First-principles data

With PBE0-D4//rev-vdW-DF2, we obtain for the sublimation of crystalline Mo₂O₂Cl₈ as intact molecules (molecular crystal, space group P-1, 1 formula unit per primitive cell) (remark: the same calculation in rev-vdW-DF2 missed its lab check on differences between like compounds) a static energy of sublimation ΔE_sub, phonons and molecular vibrations excluded of 108.3 kJ/mol, an enthalpy change on sublimation at 298 K of 103.3 kJ/mol and a change in D4 dispersion energy on sublimation (static, gas minus crystal) of 133.8 kJ/mol.
Calculations on solid V(thd)2O (molecular crystal, space group P21, 2 formula units per primitive cell, an ordered model of a disordered crystal) with PBE0-D4//rev-vdW-DF2 (remark: the same calculation in rev-vdW-DF2 missed its lab check on differences between like compounds) yield a static energy of sublimation ΔE_sub, phonons and molecular vibrations excluded of 125.4 kJ/mol, an enthalpy of sublimation at 298 K, estimated as the static sublimation energy minus 2RT of 120.4 kJ/mol and a change in D4 dispersion energy on sublimation (static, gas minus crystal) of 146.0 kJ/mol.